First-principles data

In the lab, HfN (Fm-3m) shows a C44 of 150 GPa (rock salt), a Poisson's ratio of 0.25 (cubic) and a Debye temperature of 291 K (NaCl type, 298 K, diffraction, X-ray Debye-Waller factors). With PW91, we obtain for B1 hafnium nitride an elastic constant C44 of 120.9 GPa, a Poisson's ratio (Hill average) of 0.259, a longitudinal speed of sound in a polycrystal of 5.974 km/s, a transverse speed of sound in a polycrystal of 3.408 km/s and an elastic Debye temperature of 495.3 K.
With MACE-MPA-0 (machine-learned potential), we obtain for Ga3Al2N2As3 (#160) an elastic constant C44 of 31.50 GPa.
With PET-OMat-S (machine-learned potential), we obtain for ZrTi2N3 (#139) an elastic constant C44 of 113.8 GPa.
With DFT-PBE, we obtain for rhodium aluminide (#221) (fixed NiAl cell) an elastic constant C44 of 161.3 GPa, a Poisson's ratio (Hill average) of 0.311, a longitudinal speed of sound in a polycrystal of 7.460 km/s, a transverse speed of sound in a polycrystal of 3.907 km/s and an elastic Debye temperature of 566.5 K.
Calculations on calcium selenogallate (#82) with PET-OMAD-S (machine-learned potential) yield an elastic constant C44 of 15.21 GPa, a Poisson's ratio (Hill average) of 0.281, a longitudinal speed of sound in a polycrystal of 3.126 km/s, a transverse speed of sound in a polycrystal of 1.724 km/s and an elastic Debye temperature of 194.5 K.
Calculations on ScAlP2 (#156) with PET-OMat-S (machine-learned potential) yield an elastic constant C44 of 8.83 GPa, a Poisson's ratio (Hill average) of 0.396, a longitudinal speed of sound in a polycrystal of 6.070 km/s, a transverse speed of sound in a polycrystal of 2.519 km/s and an elastic Debye temperature of 296.1 K.
With PET-MAD-S 1.6 (machine-learned potential), we obtain for NbRu11 (R32) an elastic constant C44 of 113.4 GPa.
As measured, Ag (Fm-3m) has a C44 of 46 GPa (fcc, single crystal), a Poisson's ratio of 0.367 (isotropic), a longitudinal speed of sound of 3.6 km/s (isotropic), a transverse speed of sound of 1590 m/s (from measured elastic properties) and a Debye temperature of 215 K (fcc). With DFT-PBEsol, we obtain for face-centered cubic silver an elastic constant C44 of 53.23 GPa, a Poisson's ratio (Hill average) of 0.367, a longitudinal speed of sound in a polycrystal of 3.930 km/s, a transverse speed of sound in a polycrystal of 1.802 km/s and an elastic Debye temperature of 236.7 K.
With MEAM (force field), we obtain for Mn2FeNi9 (#123) an elastic constant C44 of 98.14 GPa.
Calculations on ordered Na0.5Li0.5BiO3 (#146) with SevenNet-l3i5 (machine-learned potential) yield an elastic constant C44 of 9.26 GPa, a Poisson's ratio (Hill average) of 0.326, a longitudinal speed of sound in a polycrystal of 3.541 km/s, a transverse speed of sound in a polycrystal of 1.798 km/s and an elastic Debye temperature of 248.4 K.
Calculations on TaWMoAs3 (P-6m2) with PET-OMAD-S (machine-learned potential) yield an elastic constant C44 of 155.4 GPa.
Calculations on rubidium tetrabromopalladate (#123) with PET-OMat-S (machine-learned potential) yield an elastic constant C44 of 4.66 GPa, a Poisson's ratio (Hill average) of 0.251, a longitudinal speed of sound in a polycrystal of 2.108 km/s, a transverse speed of sound in a polycrystal of 1.216 km/s and an elastic Debye temperature of 117.7 K.
Calculations on Pb2MgS3 (#164) with PET-MAD-S 1.6 (machine-learned potential) yield an elastic constant C44 of 44.39 GPa.
With MACE-MPA-0+D3(BJ) (machine-learned potential), we obtain for LiAuO (I4/mmm) an elastic constant C44 of 16.75 GPa, a Poisson's ratio (Hill average) of 0.328, a longitudinal speed of sound in a polycrystal of 3.610 km/s, a transverse speed of sound in a polycrystal of 1.827 km/s and an elastic Debye temperature of 258.5 K.
With PET-OMAD-S (machine-learned potential), we obtain for ordered Cd0.5Zn0.5S (#115) an elastic constant C44 of 34.25 GPa, a Poisson's ratio (Hill average) of 0.338, a longitudinal speed of sound in a polycrystal of 4.662 km/s, a transverse speed of sound in a polycrystal of 2.304 km/s and an elastic Debye temperature of 275.5 K.
Calculations on PbSiGe2 (P-4m2) with SevenNet-l3i5 (machine-learned potential) yield an elastic constant C44 of 22.08 GPa, a Poisson's ratio (Hill average) of 0.361, a longitudinal speed of sound in a polycrystal of 3.941 km/s, a transverse speed of sound in a polycrystal of 1.839 km/s and an elastic Debye temperature of 205.4 K.
Calculations on copper aluminum oxide (#156) with SevenNet-0 (machine-learned potential) yield an elastic constant C44 of 13.14 GPa, a Poisson's ratio (Hill average) of 0.401, a longitudinal speed of sound in a polycrystal of 5.799 km/s, a transverse speed of sound in a polycrystal of 2.354 km/s and an elastic Debye temperature of 353.6 K.
With DFT (LDA), we obtain for nevskite (bismuth monoselenide) (#164) an elastic constant C44 of 35.26 GPa and a Poisson's ratio (Hill average) of 0.270.
With Stillinger-Weber (force field), we obtain for ordered ZnS0.5Se0.5 (#115) an elastic constant C44 of 46.01 GPa, a Poisson's ratio (Hill average) of 0.316, a longitudinal speed of sound in a polycrystal of 5.298 km/s, a transverse speed of sound in a polycrystal of 2.746 km/s and an elastic Debye temperature of 329.2 K.
Calculations on ordered In0.6Ga0.2Sc0.2N (#160) with PET-OMat-S (machine-learned potential) yield an elastic constant C44 of 46.60 GPa, a Poisson's ratio (Hill average) of 0.311, a longitudinal speed of sound in a polycrystal of 5.863 km/s, a transverse speed of sound in a polycrystal of 3.069 km/s and an elastic Debye temperature of 414.8 K.
Calculations on MoFeB2 (#109) with SevenNet-0 (machine-learned potential) yield an elastic constant C44 of 58.06 GPa.
Calculations on Mg2SnGeO6 (R3) with MACE-MPA-0 (machine-learned potential) yield an elastic constant C44 of 82.92 GPa, a Poisson's ratio (Hill average) of 0.271, a longitudinal speed of sound in a polycrystal of 7.246 km/s, a transverse speed of sound in a polycrystal of 4.060 km/s and an elastic Debye temperature of 608.4 K.
Calculations on CdCu5 (#191) with PET-OMAD-S (machine-learned potential) yield an elastic constant C44 of 40.43 GPa, a Poisson's ratio (Hill average) of 0.327, a longitudinal speed of sound in a polycrystal of 4.567 km/s, a transverse speed of sound in a polycrystal of 2.316 km/s and an elastic Debye temperature of 324.3 K.
Calculations on Sr3Zr2SnO9 (#123) with rigid-ion Morse (force field) yield an elastic constant C44 of 76.47 GPa, a Poisson's ratio (Hill average) of 0.260, a longitudinal speed of sound in a polycrystal of 7.399 km/s, a transverse speed of sound in a polycrystal of 4.213 km/s and an elastic Debye temperature of 577.0 K.